[r²SCAN] La₂NiPd₄Sb₃ (#115): lanthanum 5d density of states at the Fermi energy per eV per lanthanum atom = 0.59, lanthanum 4f density of states at the Fermi energy per eV per lanthanum atom = 0.088, nickel 3d density of states at the Fermi energy per eV per nickel atom = 1.60, palladium 4d density of states at the Fermi energy per eV per palladium atom = 0.28, antimony 5s density of states at the Fermi energy per eV per antimony atom = 0.023, antimony 5p density of states at the Fermi energy per eV per antimony atom = 0.37
[r²SCAN] MgZn₂Ga₃ (#166): zinc 3d density of states at the Fermi energy per eV per zinc atom = 0.010, gallium 4s density of states at the Fermi energy per eV per gallium atom = 0.097, gallium 4p density of states at the Fermi energy per eV per gallium atom = 0.34
[r²SCAN] Ca₂Ir₄ZnAs₃ (#115): calcium 3d density of states at the Fermi energy per eV per calcium atom = 0.35, iridium 5d density of states at the Fermi energy per eV per iridium atom = 0.51, zinc 3d density of states at the Fermi energy per eV per zinc atom = 0.015, arsenic 4s density of states at the Fermi energy per eV per arsenic atom = 0.021, arsenic 4p density of states at the Fermi energy per eV per arsenic atom = 0.43
[r²SCAN] Hf₂ZrPd₄As₄ (#6): hafnium 5d density of states at the Fermi energy per eV per hafnium atom = 0.13, zirconium 4d density of states at the Fermi energy per eV per zirconium atom = 0.20, palladium 4d density of states at the Fermi energy per eV per palladium atom = 0.057, arsenic 4s density of states at the Fermi energy per eV per arsenic atom = 0.004, arsenic 4p density of states at the Fermi energy per eV per arsenic atom = 0.058
[r²SCAN] Ca2Ag2Au (C2/m): calcium 3d density of states at the Fermi energy per eV per calcium atom = 0.40, silver 4d density of states at the Fermi energy per eV per silver atom = 0.024, gold 5d density of states at the Fermi energy per eV per gold atom = 0.037
[r²SCAN] MgIrPtB (#38): iridium 5d density of states at the Fermi energy per eV per iridium atom = 0.20, platinum 5d density of states at the Fermi energy per eV per platinum atom = 0.19, boron 2p density of states at the Fermi energy per eV per boron atom = 0.16
[r²SCAN] Pd₈Au₂Te (#71): palladium 4d density of states at the Fermi energy per eV per palladium atom = 0.40, gold 5d density of states at the Fermi energy per eV per gold atom = 0.19, tellurium 5s density of states at the Fermi energy per eV per tellurium atom = 0.072, tellurium 5p density of states at the Fermi energy per eV per tellurium atom = 0.46
[r2SCAN+U] Na2TlNiO4 (P2/m): thallium 6s density of states at the Fermi energy per eV per thallium atom = 0.00, thallium 6p density of states at the Fermi energy per eV per thallium atom = 0.002, nickel 3d density of states at the Fermi energy per eV per nickel atom = 0.045, oxygen 2p density of states at the Fermi energy per eV per oxygen atom = 0.055
[r²SCAN] Y₆NSe₃S₂ (#12): yttrium 4d density of states at the Fermi energy per eV per yttrium atom = 0.52, nitrogen 2p density of states at the Fermi energy per eV per nitrogen atom = 0.047, selenium 4p density of states at the Fermi energy per eV per selenium atom = 0.064, sulfur 3p density of states at the Fermi energy per eV per sulfur atom = 0.044
[r²SCAN] TiRuO₄ (#65): titanium 3d density of states at the Fermi energy per eV per titanium atom = 0.094, ruthenium 4d density of states at the Fermi energy per eV per ruthenium atom = 0.40, oxygen 2p density of states at the Fermi energy per eV per oxygen atom = 0.029
[r²SCAN] MgPd₂Ag₂ (#12): palladium 4d density of states at the Fermi energy per eV per palladium atom = 0.24, silver 4d density of states at the Fermi energy per eV per silver atom = 0.045
[r2SCAN+U+rVV10] K₂CrI₄ (#139): chromium 3d density of states at the Fermi energy per eV per chromium atom = 0.41, iodine 5p density of states at the Fermi energy per eV per iodine atom = 0.064
[r²SCAN] HfTi₂MnCo₈ (#160): hafnium 5d density of states at the Fermi energy per eV per hafnium atom = 0.47, titanium 3d density of states at the Fermi energy per eV per titanium atom = 0.73, manganese 3d density of states at the Fermi energy per eV per manganese atom = 0.25, cobalt 3d density of states at the Fermi energy per eV per cobalt atom = 0.76
[r²SCAN] LaCu₂Au (#63): lanthanum 5d density of states at the Fermi energy per eV per lanthanum atom = 0.98, lanthanum 4f density of states at the Fermi energy per eV per lanthanum atom = 0.11, copper 3d density of states at the Fermi energy per eV per copper atom = 0.070, gold 5d density of states at the Fermi energy per eV per gold atom = 0.063
[r²SCAN] Hf3Zr3FeSn2 (P-62m): hafnium 5d density of states at the Fermi energy per eV per hafnium atom = 0.75, zirconium 4d density of states at the Fermi energy per eV per zirconium atom = 0.96, iron 3d density of states at the Fermi energy per eV per iron atom = 0.72, tin 5s density of states at the Fermi energy per eV per tin atom = 0.008, tin 5p density of states at the Fermi energy per eV per tin atom = 0.19
[r²SCAN] SrPt₃As (#99): strontium 4d density of states at the Fermi energy per eV per strontium atom = 0.32, platinum 5d density of states at the Fermi energy per eV per platinum atom = 0.51, arsenic 4s density of states at the Fermi energy per eV per arsenic atom = 0.065, arsenic 4p density of states at the Fermi energy per eV per arsenic atom = 0.54
[r²SCAN] Sr₂Ir₄ZnGe₃ (#115): strontium 4d density of states at the Fermi energy per eV per strontium atom = 0.27, iridium 5d density of states at the Fermi energy per eV per iridium atom = 0.36, zinc 3d density of states at the Fermi energy per eV per zinc atom = 0.013, germanium 4s density of states at the Fermi energy per eV per germanium atom = 0.054, germanium 4p density of states at the Fermi energy per eV per germanium atom = 0.26
[r²SCAN] YScCu2Sn2 (P3m1): yttrium 4d density of states at the Fermi energy per eV per yttrium atom = 0.25, scandium 3d density of states at the Fermi energy per eV per scandium atom = 0.29, copper 3d density of states at the Fermi energy per eV per copper atom = 0.040, tin 5s density of states at the Fermi energy per eV per tin atom = 0.003, tin 5p density of states at the Fermi energy per eV per tin atom = 0.071
[r²SCAN] YMnB4 (Pbam): yttrium 4d density of states at the Fermi energy per eV per yttrium atom = 0.22, manganese 3d density of states at the Fermi energy per eV per manganese atom = 0.81, boron 2p density of states at the Fermi energy per eV per boron atom = 0.11
[r²SCAN] Mn4AuSiC2 (P-6m2): manganese 3d density of states at the Fermi energy per eV per manganese atom = 0.53, gold 5d density of states at the Fermi energy per eV per gold atom = 0.056, silicon 3p density of states at the Fermi energy per eV per silicon atom = 0.15, carbon 2p density of states at the Fermi energy per eV per carbon atom = 0.094
[r²SCAN] Mg₄RhIn₃ (#123): rhodium 4d density of states at the Fermi energy per eV per rhodium atom = 0.46, indium 5s density of states at the Fermi energy per eV per indium atom = 0.10, indium 5p density of states at the Fermi energy per eV per indium atom = 0.45
[r²SCAN] Sm₄Co₃Ga₁₆ (#123): samarium 5d density of states at the Fermi energy per eV per samarium atom = 0.18, cobalt 3d density of states at the Fermi energy per eV per cobalt atom = 0.33, gallium 4s density of states at the Fermi energy per eV per gallium atom = 0.019, gallium 4p density of states at the Fermi energy per eV per gallium atom = 0.11
[r²SCAN] Ca₂ZnIn (#123): calcium 3d density of states at the Fermi energy per eV per calcium atom = 0.33, zinc 3d density of states at the Fermi energy per eV per zinc atom = 0.005, indium 5s density of states at the Fermi energy per eV per indium atom = 0.024, indium 5p density of states at the Fermi energy per eV per indium atom = 0.57
[r²SCAN] Hf₂MoFe₃ (#166): hafnium 5d density of states at the Fermi energy per eV per hafnium atom = 0.70, molybdenum 4d density of states at the Fermi energy per eV per molybdenum atom = 0.56, iron 3d density of states at the Fermi energy per eV per iron atom = 0.49
[r²SCAN] In₆Ga₇ (#166): indium 5s density of states at the Fermi energy per eV per indium atom = 0.13, indium 5p density of states at the Fermi energy per eV per indium atom = 0.28, gallium 4s density of states at the Fermi energy per eV per gallium atom = 0.11, gallium 4p density of states at the Fermi energy per eV per gallium atom = 0.28
[r2SCAN+rVV10] La₈GeSb₅ (#82): lanthanum 5d density of states at the Fermi energy per eV per lanthanum atom = 1.53, lanthanum 4f density of states at the Fermi energy per eV per lanthanum atom = 0.14, germanium 4s density of states at the Fermi energy per eV per germanium atom = 0.010, germanium 4p density of states at the Fermi energy per eV per germanium atom = 0.24, antimony 5s density of states at the Fermi energy per eV per antimony atom = 0.010, antimony 5p density of states at the Fermi energy per eV per antimony atom = 0.15
[r²SCAN] Na₃CeMn₂Se₆ (#12): cerium 5d density of states at the Fermi energy per eV per cerium atom = 0.071, cerium 4f density of states at the Fermi energy per eV per cerium atom = 0.37, manganese 3d density of states at the Fermi energy per eV per manganese atom = 0.41, selenium 4p density of states at the Fermi energy per eV per selenium atom = 0.44
[r²SCAN] Ba2ZnPtO6 (Fm-3m): barium 5d density of states at the Fermi energy per eV per barium atom = 0.070, zinc 3d density of states at the Fermi energy per eV per zinc atom = 0.014, platinum 5d density of states at the Fermi energy per eV per platinum atom = 0.96, oxygen 2p density of states at the Fermi energy per eV per oxygen atom = 0.31
[r²SCAN] La₂GaGe₃ (#69): lanthanum 5d density of states at the Fermi energy per eV per lanthanum atom = 0.47, lanthanum 4f density of states at the Fermi energy per eV per lanthanum atom = 0.14, gallium 4s density of states at the Fermi energy per eV per gallium atom = 0.070, gallium 4p density of states at the Fermi energy per eV per gallium atom = 0.22, germanium 4s density of states at the Fermi energy per eV per germanium atom = 0.090, germanium 4p density of states at the Fermi energy per eV per germanium atom = 0.26
[r²SCAN] Sr2Pd4GeSi3 (P-4m2): strontium 4d density of states at the Fermi energy per eV per strontium atom = 0.43, palladium 4d density of states at the Fermi energy per eV per palladium atom = 0.27, germanium 4s density of states at the Fermi energy per eV per germanium atom = 0.062, germanium 4p density of states at the Fermi energy per eV per germanium atom = 0.42, silicon 3p density of states at the Fermi energy per eV per silicon atom = 0.55
[r²SCAN] Sr₂Pd₃PtAs₄ (#115): strontium 4d density of states at the Fermi energy per eV per strontium atom = 0.35, palladium 4d density of states at the Fermi energy per eV per palladium atom = 0.35, platinum 5d density of states at the Fermi energy per eV per platinum atom = 0.54, arsenic 4s density of states at the Fermi energy per eV per arsenic atom = 0.049, arsenic 4p density of states at the Fermi energy per eV per arsenic atom = 0.52
[r²SCAN] ZrCu₄Ag (#216): zirconium 4d density of states at the Fermi energy per eV per zirconium atom = 1.19, copper 3d density of states at the Fermi energy per eV per copper atom = 0.16, silver 4d density of states at the Fermi energy per eV per silver atom = 0.061